DFT results

Formula & Space group & Theory & Formation energy [eV/atom] \\
\hline
rhombohedral Mg$_{3}$GaAlO$_{6}$ & R3m & r2SCAN & -2.70 \\